First-principles data

| crystal | space group | system | functional | result |
|---|---|---|---|---|
| Mn3Si4 | I4/mmm | - | PBEsol+DMFT | largest long-lived d-shell local moment in the paramagnetic state 0.439 Bohr magnetons; largest instantaneous d-electron local moment 1.852 Bohr magnetons; quasiparticle mass renormalization 1.385 |
| Pd₆CuAs | #139 | - | PBEsol+DMFT | largest long-lived d-shell local moment in the paramagnetic state 0.041 Bohr magnetons; largest instantaneous d-electron local moment 0.703 Bohr magnetons; quasiparticle mass renormalization 1.071 |
| Rb₂CuF₅ | #123 | neutral Cu monovacancy, 32 atoms per supercell | PBEsol+DMFT | largest long-lived d-shell local moment in the paramagnetic state 1.750 Bohr magnetons; largest instantaneous d-electron local moment 1.806 Bohr magnetons |
| Cr3Si | Pm-3n | - | PBEsol+DMFT | largest long-lived d-shell local moment in the paramagnetic state 0.151 Bohr magnetons; largest instantaneous d-electron local moment 1.916 Bohr magnetons; quasiparticle mass renormalization 1.242 |
| TaFeCo₄ | #216 | - | PBEsol+DMFT | largest long-lived d-shell local moment in the paramagnetic state 2.324 Bohr magnetons; largest instantaneous d-electron local moment 2.619 Bohr magnetons |
| Ag2CoIrTe4 | P2/m | - | PBEsol+DMFT | largest long-lived d-shell local moment in the paramagnetic state 0.139 Bohr magnetons; largest instantaneous d-electron local moment 1.314 Bohr magnetons; quasiparticle mass renormalization 1.130 |
| Ru₂Si | #62 | - | PBEsol+DMFT | largest long-lived d-shell local moment in the paramagnetic state 0.110 Bohr magnetons; largest instantaneous d-electron local moment 1.501 Bohr magnetons |
| RhNiAl2 | P4/mmm | Si substituting for Al (site 1 of 2), 1 in 12 | PBEsol+DMFT | largest long-lived d-shell local moment in the paramagnetic state 0.097 Bohr magnetons; largest instantaneous d-electron local moment 1.097 Bohr magnetons |
| ZrRhAs | Pnma | Cu substituting for Rh, 25% Cu | PBEsol+DMFT | largest long-lived d-shell local moment in the paramagnetic state 0.043 Bohr magnetons; largest instantaneous d-electron local moment 1.191 Bohr magnetons |
| Ba₃NiSb₂O₉ | #164 | Bi atom occupying a Sb lattice site, 1/4 substitution | PBEsol+DMFT | largest long-lived d-shell local moment in the paramagnetic state 1.862 Bohr magnetons; largest instantaneous d-electron local moment 1.900 Bohr magnetons |
| Co₂Pt₂Ni₃ | #12 | - | PBEsol+DMFT | largest long-lived d-shell local moment in the paramagnetic state 1.442 Bohr magnetons; largest instantaneous d-electron local moment 1.842 Bohr magnetons; quasiparticle mass renormalization 3.233 |
| Ti₄Rh₅Cu | #123 | Au atom occupying a Cu lattice site, 1/4 substitution | PBEsol+DMFT | largest long-lived d-shell local moment in the paramagnetic state 0.170 Bohr magnetons; largest instantaneous d-electron local moment 1.580 Bohr magnetons |